PBEsol ΔSCF on r2SCAN+rVV10 geometries gives a C atom (bonded to H, 2 C and Sc; C-C 1.41 Å, C-Sc 2.49 Å; one of 10 alike) of intact adsorbed ScCp3 on α-cristobalite SiO₂(101) slab with single (Q3) silanols at a coverage of 4.9 nm⁻² (surface concentration Γ = 0.61 nm⁻²) (remark: not checked against measurements; partly dissociated, with a bond stretched by over 18%) a core-level C 1s binding-energy shift (relative to C bonded to H, 2 C and Sc in gaseous ScCp3) of -0.33 eV.

HSE06 ΔSCF on r2SCAN+rVV10 geometries gives a C atom (in C9H23HfN3; bonded to H, N and C) of the adsorbed product of the step O-Hf(NEtMe)3* + O → O-Hf(NEtMe)2(NMeCHMe)* + OH (earlier: Hf(NEtMe)4 binds at O-H and loses NEtMe as HNEtMe) on OH-terminated m-HfO₂(-111) (terminal OH: 2.3 nm⁻², bridging OH: 2.3 nm⁻²) (surface concentration Γ = 0.76 nm⁻²) (remark: not checked against measurements; the product may have lower forms; about the mean of a spin-split line) a carbon 1s core-electron binding energy shift (ΔCEBE) from C bonded to 2 H, N and C in gaseous tetrakis(ethylmethylamino)hafnium of -1.36 eV.